Calculated properties

Crystal  System  Theory  Remark  Built-in voltage V_bi (top minus bottom electron barrier, D = 0) [V]
shorted capacitor of wurtzite Al0.67Sc0.33N (0001) on Mo(110) and under Ru(0001)  8 cation planes thick, ordered alloy with zigzag chains of the rarer cation, bcc Mo and hcp Ru strained to fit the film, abrupt single-domain model  RPBE on r2SCAN+rVV10 geometries  not checked against measurements; such voltages were far off in lab checks, mostly with the wrong sign  0.33
short-circuited Rh(111)/Hf0.5Zr0.5O2(111)/Rh(111) capacitor with the film in the ferroelectric Pca2_1 phase  6 cation planes thick, ordered alloy, fcc Rh strained to fit the film, abrupt single-domain model, polarization counted from cubic fluorite, with 1/2 O removed and 1/2 N added for each outermost cation at its top interface  PBEsol on r2SCAN+rVV10 geometries  not checked against measurements; such voltages were far off in lab checks, mostly with the wrong sign  -0.26
a shorted capacitor of polar (Pca21) Hf0.5Zr0.5O2 (111) between Ir(111) electrodes  6 cation planes thick, ordered alloy, fcc Ir strained to fit the film, abrupt single-domain model, polarization counted from cubic fluorite, with 1/2 O added and 1/2 H added for each outermost cation at its top interface  RPBE on r2SCAN+rVV10 geometries  not checked against measurements; such voltages were far off in lab checks, mostly with the wrong sign  0.38
MFM capacitor at V = 0 (film: Pca21 HfO2 (001), both electrodes: TiN (111) with Ti termination)  8 cation planes thick, rock-salt TiN strained to fit the film, abrupt single-domain model, polarization counted from cubic fluorite, with 1/2 O removed and 1/2 F added for each outermost cation at its top interface  LDA on r2SCAN+rVV10 geometries  not checked against measurements; such voltages were far off in lab checks, mostly with the wrong sign  -0.03
a shorted capacitor of polar (Pca21) Hf0.5Zr0.5O2 (111) between Ru(0001) electrodes  6 cation planes thick, ordered alloy, hcp Ru strained to fit the film, abrupt single-domain model, polarization counted from cubic fluorite, with Ge in place of all the outermost cations at its top interface  PBEsol on r2SCAN+rVV10 geometries  not checked against measurements; such voltages were far off in lab checks, mostly with the wrong sign  0.40
a shorted capacitor of polar (Pca21) HfO2 (001) between W(110) electrodes  8 cation planes thick, bcc W strained to fit the film, abrupt single-domain model, polarization counted from cubic fluorite, with 1 O removed for each outermost cation at its top interface  TASK on r2SCAN+rVV10 geometries  not checked against measurements; such voltages were far off in lab checks, mostly with the wrong sign  -0.96
a shorted capacitor of polar (Pca21) Hf0.5Zr0.5O2 (001) between Mo(110) electrodes  8 cation planes thick, ordered alloy, bcc Mo strained to fit the film, abrupt single-domain model, polarization counted from cubic fluorite, with 1/2 F added for each outermost cation at its top interface  PBEsol on r2SCAN+rVV10 geometries  not checked against measurements; such voltages were far off in lab checks, mostly with the wrong sign  0.01